| Crystal | Symmetry | Case | Functional | Remark | Result |
|---|---|---|---|---|---|
| extra iridium atom in compacted amorphous SiO2 | - | charge +1, mean over cells' lowest sites | r²SCAN | this method missed its lab check; the glass is a bond-switching model | distance from Ir to its nearest atom 1.85 Å |
| molybdenum | No. 229 | Ir solute substituting for Mo at the 71° mixed dislocation with Burgers vector 1/2⟨111⟩, Burgers vector 1/2⟨111⟩, line along ⟨111⟩, glide plane (110), one defect per 8.1 Å of line | PBEsol | - | distance from Ir to its nearest atom (at the core) 2.49 Å; Löwdin charge of Ir (at the core) 0.25 e; distance of its best site from the core's centre 1.3 Å; excess Voronoi volume of its best site in the clean core -3.4 % |
| an extra Ir atom in amorphous LaAlO3 | - | charge +3, mean over cells' lowest sites | r²SCAN | this method missed its lab check; a learned potential made the glass | distance from Ir to its nearest atom 1.94 Å |